DFT results

We ran r2SCAN meta-GGA on BaSc2Se4O12 (space group P-1) (remark: has imaginary modes; without LO-TO splitting) and found that its maximum zone-center phonon frequency (no LO-TO splitting) is 883 cm⁻¹.

We ran r2SCAN meta-GGA on potassium magnesium ruthenium hydride (K2MgRuH6) (space group P-3m1) (remark: without LO-TO splitting) and found that its maximum zone-center phonon frequency (no LO-TO splitting) is 1724 cm⁻¹.

We ran PBEsol+U on cavoite (V3CaO7) (remark: without LO-TO splitting) and found that its maximum zone-center phonon frequency (no LO-TO splitting) is 1054 cm⁻¹.

When YBiFe2O6 (space group R3) is calculated with r2SCAN+U (remark: without LO-TO splitting), the maximum zone-center phonon frequency (no LO-TO splitting) is 657 cm⁻¹.

When EuCO3 (space group Pnma) is calculated with r2SCAN meta-GGA (remark: without LO-TO splitting), the maximum zone-center phonon frequency (no LO-TO splitting) is 1533 cm⁻¹.

When yttrium titanium vanadium oxide (Y2TiVO6) (space group P21/c) is calculated with r2SCAN+U (remark: without LO-TO splitting), the maximum zone-center phonon frequency (no LO-TO splitting) is 654 cm⁻¹.

We ran r2SCAN+rVV10 on BaGe2As2 (space group P42mc) (remark: without LO-TO splitting) and found that its maximum zone-center phonon frequency (no LO-TO splitting) is 278 cm⁻¹.

When strontium cobalt nitride (Sr3CoN3) (space group P63/m) is calculated with r2SCAN+U (remark: without LO-TO splitting), the maximum zone-center phonon frequency (no LO-TO splitting) is 605 cm⁻¹.

We ran r2SCAN meta-GGA on calcium bismuth zirconium oxide (Ca2BiZrO6) (space group R3) (remark: without LO-TO splitting) and found that its maximum zone-center phonon frequency (no LO-TO splitting) is 656 cm⁻¹.

We ran r2SCAN meta-GGA on Sc2Ba3Ge4O14 (space group C2) (remark: without LO-TO splitting) and found that its maximum zone-center phonon frequency (no LO-TO splitting) is 830 cm⁻¹.

When barium chromium titanium oxide (Ba3CrTi2O9) (space group C2/m) is calculated with r2SCAN+U (remark: has imaginary modes; without LO-TO splitting), the maximum zone-center phonon frequency (no LO-TO splitting) is 733 cm⁻¹.

We ran r2SCAN meta-GGA on La6Sb4O12Se3 (space group Fd-3m) (remark: without LO-TO splitting) and found that its maximum zone-center phonon frequency (no LO-TO splitting) is 654 cm⁻¹.

We ran r2SCAN+U on Cu3NiO9P2 (space group P21/c) (remark: without LO-TO splitting) and found that its maximum zone-center phonon frequency (no LO-TO splitting) is 1150 cm⁻¹.

When Ni3AuSi6 (space group R-3m) is calculated with r2SCAN meta-GGA (remark: without LO-TO splitting), the maximum zone-center phonon frequency (no LO-TO splitting) is 417 cm⁻¹.

When sodium barium niobium oxide (NaBa2Nb5O15) (space group P4bm) is calculated with r2SCAN meta-GGA (remark: has imaginary modes; without LO-TO splitting), the maximum zone-center phonon frequency (no LO-TO splitting) is 901 cm⁻¹.

When TlCu2TaS4 (space group Ama2) is calculated with r2SCAN meta-GGA (remark: has imaginary modes; without LO-TO splitting), the maximum zone-center phonon frequency (no LO-TO splitting) is 432 cm⁻¹.